compound & space group & case & theory & remark & result \\
\hline
monoclinic Y$_{6}$C$_{2}$NTe$_{3}$ & C2/m, monoclinic & - & PET-OMAD-S (machine-learned potential) & - & lowest optical phonon frequency at Γ (imaginary shown as negative) 89.63 1/cm \\
tetragonal Au$_{2}$Zr$_{5}$HfN$_{2}$ & I4/mmm, tetragonal & - & PET-OMat-S (machine-learned potential) & - & Debye temperature Θ$_{D}$ from the average sound velocity 331.9 K \\
monoclinic Mo$_{5}$Ge$_{3}$ & C2/c, monoclinic & - & OFR2 & - & electronic density of states near the Fermi level (within about 0.4 eV) 0.691 states/eV per atom \\
CaMg2Pd9 & P4/mmm & - & OFR2 & - & electronic density of states near the Fermi level (within about 0.4 eV) 0.824 states/eV per atom \\
tetragonal Pd$_{2}$CaSiP & I4mm, tetragonal & neutral silicon on the palladium site ($\mathrm{Si_{Pd}}$), 25-atom supercell & r²SCAN & - & average outward movement of the atoms coordinating the defect site -0.014 Å; maximum host-atom displacement 0.061 Å \\
orthorhombic Pt$_{7}$PdCo & Fmm2, orthorhombic & - & r²SCAN & - & computed energy gap 0.00 eV \\
monoclinic MnS$_{6}$F$_{2}$ & C2/m, monoclinic & sheet, number of layers: 1 & SOGGA & not the ground state & maximum spin magnetic moment on a single atom 4.478 μB \\
tetragonal ordered Mg$_{0.25}$Zn$_{0.75}$O & I4/mmm, tetragonal & - & MACE-MPA-0 (machine-learned potential) & - & V/N 10.1 A^3/atom \\
tetragonal TaHfScO$_{6}$ & P4$_{2}$nm, tetragonal & - & MACE-MPA-0 (machine-learned potential) & - & compression modulus 201 GPa \\
tetragonal SnAl$_{2}$Te & I$\bar{4}$2d, tetragonal & germanium atom occupying a tin lattice site ($\mathrm{Ge_{Sn}}$), 1 in every 8 substituted & r²SCAN & - & lattice parameter a 6.195 Å; c-axis lattice parameter 12.44 Å; average bond length at the dopant site (4 nearest neighbors) 2.484 Å; relative change in volume per atom -1.514 % \\
monoclinic GaNa$_{4}$I$_{5}$(1 1 0) surface & C2/m, monoclinic & 8.6 Å thick film & HSE & - & ionisation energy 5.91 eV \\
monoclinic Zn$_{6}$Au$_{2}$Pd(0 0 1) surface & C2/m, monoclinic & 7.8 Å thick film & HSE & - & computed energy gap 0.00 eV \\
tetragonal Y$_{3}$CBi(1 0 0) surface & P4/mbm, tetragonal & 3.4 Å thick film & r²SCAN & - & electronic density of states near the Fermi level (within about 0.2 eV) 0.743 states/eV per atom \\
rhombohedral Zn$_{7}$Ta$_{6}$(10$\bar{1}$1) surface & R$\bar{3}$m, rhombohedral & 8.5 Å thick film & GGA-PBEsol & - & E$_{vac}$ − E$_{F}$ 4.20 eV \\
ZrNi4In & F-43m & - & HSE & - & electronic density of states near the Fermi level (within about 0.4 eV) 0.587 states/eV per atom \\
rhombohedral ordered Mg$_{0.25}$Zn$_{0.75}$Rh(11$\bar{2}$0) surface & R$\bar{3}$m, rhombohedral & 4.2 Å thick film & N12 & doubtful: it includes the strain energy of another functional's geometry & surface formation energy 1.79 J/m² \\
MgMnBi2S4Cl2 & C2/m & neutral Bi vacancy, 30-atom cell & DD-RSH-CAM & not the ground state & computed maximum bandgap in the neighbourhood of the Fermi energy 1.405 eV; computed HOMO-LUMO gap 0.000 eV; total spin moment per cell 12 μB; maximum spin magnetic moment on a single atom 4.485 μB \\
trigonal Ga$_{2}$PtMg$_{6}$ & P31m, trigonal & tin atom occupying a magnesium lattice site ($\mathrm{Sn_{Mg}}$) (13-fold site), 1 in every 36 substituted & optPBE-vdW & - & electronic density of states near the Fermi level (within about 0.4 eV) 0.361 states/eV per atom \\
triclinic BiPS & P1, triclinic & - & HSE06+D3 & doubtful: the cells may differ in a second way, such as a distortion that only some of them made, so their differences needn't come from the stated change & V/N 25.7 A^3/atom \\
monoclinic PdGeS$_{2}$Se & C2/m, monoclinic & - & r2SCAN+rVV10 & - & V/N 22.4 A^3/atom \\
MoRu7 & P-6m2 & (11-20) surface, 5.4 Å film & HSE & doubtful: it includes the strain energy of another functional's geometry & surface formation energy 3.48 J/m² \\
monoclinic Ga$_{3}$Co$_{7}$(0 1 0) surface & C2/m, monoclinic & 4.0 Å thick film & r²SCAN & - & electronic density of states near the Fermi level (within about 0.2 eV) 0.688 states/eV per atom; spin polarisation of the electronic states near the Fermi level -36.38 %; maximum spin magnetic moment on a single atom 2.134 μB \\
hexagonal Ni$_{3}$Co(11$\bar{2}$0) surface & P$\bar{6}$m2, hexagonal & 3.7 Å thick film & EAM (force field) & - & surface formation energy 2.12 J/m² \\
L12 Ir$_{3}$V(3 1 1) surface & - & 6.9 Å thick film & DFT-LDA & doubtful: it includes the strain energy of another functional's geometry & surface formation energy 4.05 J/m² \\
Pd$_{2}$ZrMg & - & (110) film, around 9 Å in thickness & MS1 & - & computed energy gap 0.00 eV \\
orthorhombic CoMnO$_{4}$ & Imma, orthorhombic & - & r2SCAN+rVV10 & - & maximum spin magnetic moment on a single atom 2.647 μB \\
SnSi7C8 & C2 & N substituting for C (site 1 of 4), 1 in 24 & mBEEF & doubtful: it includes the strain energy of another functional's geometry & substitution energy -0.01 eV \\
Mg2SSe & Pmmn & (010) surface, 5.3 Å film & SCAN & - & ionisation energy 5.53 eV \\
NaF3 & R-3m & (11-20) surface, 3.7 Å film & HLE17 & - & electron affinity χ 7.95 eV \\
cubic cesium potassium antimonide (CsK$_{2}$Sb) & Fm$\bar{3}$m, cubic & rubidium atom occupying a cesium lattice site ($\mathrm{Rb_{Cs}}$), 1 in every 8 substituted & PET-MAD-S 1.6 (machine-learned potential) & - & substitution energy 0.07 eV \\
triclinic Zn$_{2}$Cd$_{4}$S$_{3}$Te$_{3}$ & P1, triclinic & neutral vacant cadmium site ($\mathrm{Va_{Cd}}$) (site 2 of 4), 24-atom supercell & r²SCAN & - & average outward movement of the atoms coordinating the defect site -0.171 Å; maximum host-atom displacement 0.356 Å \\
tetragonal InCu$_{2}$Ni & P4/mmm, tetragonal & cadmium atom occupying an indium lattice site ($\mathrm{Cd_{In}}$), 1 in every 8 substituted & HSE & - & substitution energy 0.42 eV \\